DFT results

Li2(BF4)F (I41/amd) was studied in derived from diffusion Monte Carlo on cohesion (with LDA's fixed nodes) and from the RPA on formation and cohesion (on r2SCAN's orbitals), where its RPA underestimation of the cohesive energy equals 0.30 eV atom⁻¹.